Within PBE, orthorhombic AgCuIn2Se4 [Aem2] is found to have a formation energy from the elements of -0.4 eV atom⁻¹. hexagonal ThNi2H2 [P6/mmm] was studied in LDA, where its DOS within ~0.2 eV of EF equals 0.496 states/eV per atom. trigonal ZnAl2SiO6 [P-3m1] was studied in PBE+D3(BJ), where its crystal density equals 3.926 g/cm³, its average nearest-neighbor distance equals 1.812 Å, its a equals 2.912 Å, its lattice parameter c equals 14.02 Å and its mean bond length between the Zn site and its 6 nearest neighbours equals 2.072 Å. Within SevenNet-0 (machine-learned potential), monoclinic InAlAsBi [Pm] is found to have a mean atomic volume of 31 A^3/atom. tetragonal CaCdF4 [P4/mmm] was studied in LDA, where its calculated Eg equals 4.0 eV. orthorhombic CaCeZr2O7 [Imma] ((100) in-plane biaxial strain of +3%, no out-of-plane cell relaxation) was studied in PBE (remark: doubtful), where its E(ε) − E(0) equals 23.33 meV atom⁻¹. Within PBEsol, NiAs-type CrSb [P63/mmc] (spins ferromagnetic) is found to have an a of 3.945 Å, a lattice parameter c of 5.733 Å, a crystal density of 7.469 g/cm³ and an average nearest-neighbor distance of 2.691 Å. Experimentally, CrSb (NiAs type, P63/mmc) has a = 4.11, c = 5.44 Å. Experimentally, CrSb (P63/mmc) has a density of 7.11 g/cm³. rhombohedral ordered InGa0.5Al0.5S3 [R3] was studied in MACE-MPA-0 (machine-learned potential), where its lowest optical phonon frequency at Γ (imaginary shown as negative) equals 67.87 cm^-1.